crystal  symmetry  case  method  remark  result
hexagonal LiO  P63/mmc, hexagonal  [0001]–[11-20] shear strain: +4.5%  r²SCAN+D3(BJ)-ATM  -  total energy per atom referenced to zero strain 2.211 meV atom⁻¹; shear stress τ 2.009 GPa
RbCO3  R-3c, rhombohedral  (11-20) in-plane biaxial strain of -2.4%  r²SCAN+SOC  -  total energy per atom referenced to zero strain 1.526 meV atom⁻¹; mean biaxial stress (tension positive) -0.517 GPa
HfMgN2  R-3m, rhombohedral  uniaxially strained by -1% along [0001]  OFR2  -  total energy per atom referenced to zero strain 1.314 meV atom⁻¹; applied uniaxial stress (σ > 0 for tension) -3.644 GPa
AlInCu2S4  I-42m, tetragonal  uniaxially strained by -1.5% along [001]  DFT-r2SCAN  -  total energy per atom referenced to zero strain 0.770 meV atom⁻¹; applied uniaxial stress (σ > 0 for tension) -0.824 GPa
Ag  -  (110) in-plane biaxial strain of +1.5%  EAM (force field)  -  total energy per atom referenced to zero strain 4.138 meV atom⁻¹; mean biaxial stress (tension positive) 2.542 GPa
AlAgS2  R-3m, rhombohedral  (0001) in-plane biaxial strain of -1%  DFT-r2SCAN  -  total energy per atom referenced to zero strain 1.945 meV atom⁻¹; mean biaxial stress (tension positive) -1.560 GPa
K3HCl2  P-3m1, trigonal  uniaxially strained by -0.75% along [11-20]  PET-OMat-S (machine-learned potential)  -  total energy per atom referenced to zero strain 0.094 meV atom⁻¹; applied uniaxial stress (σ > 0 for tension) -0.139 GPa
wolframite TaInO4  -  (001) in-plane biaxial strain of +1%  DFT-r2SCAN  -  total energy per atom referenced to zero strain 2.243 meV atom⁻¹; mean biaxial stress (tension positive) 2.930 GPa
LiIO3  P63, hexagonal  (0001) in-plane biaxial strain of +0.8%  DFT-PBEsol  -  total energy per atom referenced to zero strain 0.387 meV atom⁻¹; mean biaxial stress (tension positive) 0.963 GPa
sinoite (Si2N2O)  -  (100) in-plane biaxial strain of +1.6%  r²SCAN+D3(BJ)-ATM  -  total energy per atom referenced to zero strain 5.552 meV atom⁻¹; mean biaxial stress (tension positive) 4.715 GPa
Cd2AgCuBa2S5  Cm, monoclinic  (001) in-plane biaxial strain of +0.75%  DFT-PBEsol  -  total energy per atom referenced to zero strain 0.780 meV atom⁻¹; mean biaxial stress (tension positive) 0.727 GPa
BNbO4  F-43m  +2% biaxial strain in the (001) plane, other dimensions held  DFT-PBEsol  -  total energy per atom referenced to zero strain 12.41 meV atom⁻¹; mean biaxial stress (tension positive) 5.240 GPa
zinc-blende Si0.5Ge0.5  F-43m, cubic  +2.25% strain along [110], no Poisson relaxation  DFT-r2SCAN  -  total energy per atom referenced to zero strain 5.554 meV atom⁻¹; applied uniaxial stress (σ > 0 for tension) 3.767 GPa
Fe2GaV  Fm-3m  -2.25% biaxial strain in the (001) plane, other dimensions held  DFT-r2SCAN  doubtful  total energy per atom referenced to zero strain 22.12 meV atom⁻¹
Y2O2Te  I4/mmm, tetragonal  uniaxially strained by +1.6% along [100]  DFT-r2SCAN  -  total energy per atom referenced to zero strain 2.604 meV atom⁻¹; applied uniaxial stress (σ > 0 for tension) 2.806 GPa
LaK2RbBr6  R3, rhombohedral  (0001) in-plane biaxial strain of +1%  WC  -  total energy per atom referenced to zero strain 0.540 meV atom⁻¹; mean biaxial stress (tension positive) 0.218 GPa